DFT results

Al on Hf's site next to Si on Hf's site in HfZrO4 in Pc (polar orthorhombic phase, Hf and Zr in alternate (001) planes, charge -1, atom: O with 1 Si at 1.66 Å, 1 Al at 1.88 Å and 1 Zr at 2.28 Å, 1.7 Å from the defect) was studied in r2SCAN, where its net Bader charge on O in the ground state equals -1.58 e and its change in O Bader charge relative to the perfect crystal equals -0.26 e.